Simulation summary

ordered Ta0.5Nb0.5N [#25]
functional: PBE+rVV10L
ΔEf: -1.22 eV/atom

Ti2AlC MAX phase [P63/mmc]
functional: MACE-MPA-0 (machine-learned potential)
ΔEf: -0.74 eV/atom

ordered Mg0.75Zn0.25F2 [#71]
functional: PBE+D3(BJ)
remark: doubtful: it includes the strain energy of another functional's geometry
ΔEf: -3.16 eV/atom

PbKAs [#194]
functional: PBEsol
ΔEf: -0.14 eV/atom

Al3Ru4Si [#229]
functional: LDA
ΔEf: -0.67 eV/atom

Ru2TaTi [#123]
functional: PBE
remark: doubtful: it includes the strain energy of another functional's geometry
ΔEf: -0.54 eV/atom

HfTiCN [#123]
functional: PBEsol
ΔEf: -1.49 eV/atom

MoHf2C2N [#107]
functional: LDA
remark: doubtful: it includes the strain energy of another functional's geometry
ΔEf: -1.10 eV/atom